Within r²SCAN, cubic AlPdScLi (F4̄3m) is found to have an average Li Bader charge of 0.82 e, an average Sc Bader charge of 1.52 e, an average Pd Bader charge of -2.62 e and an average Al Bader charge of 0.28 e.
Within r2SCAN+U, monoclinic BaCuTe₂O₆ (C2/c) is found to have an average Ba Bader charge of 1.70 e, an average Cu Bader charge of 1.14 e, an average Te Bader charge of 2.27 e and an average O Bader charge of -1.23 e.